At the DD-PBE0 on r2SCAN geometries level, an extra Zn atom in porous organosilicate dielectric (SiCOH) with 2 CH3 : 3 Si (Fermi level at the middle of the band gap) (remark: not checked against measurements; the glass is a bond-switching model; no lower charge was tried) shows an equilibrium charge state of 0.00 e.
According to r2SCAN+rVV10 on r2SCAN geometries, an interstitial Zn atom in amorphous SiOC with 9% C and no H (Fermi level at the middle of the band gap) (remark: not checked against measurements; the glass is a bond-switching model; no lower charge was tried) has an equilibrium charge state of 0.00 e.
At the r2SCAN+rVV10 on r2SCAN geometries level, an extra Ga atom in organosilicate glass (SiCOH) with one methyl group to each Si (Fermi level at mid-gap) (remark: not checked against measurements; the glass is a bond-switching model) shows an equilibrium charge state of 1 e.
According to DFT (r2SCAN), amorphous HfSiO4 with one added Ir atom (Fermi level at the middle of the band gap) (remark: not checked against measurements; a learned potential made the glass) has an equilibrium charge state of 1 e.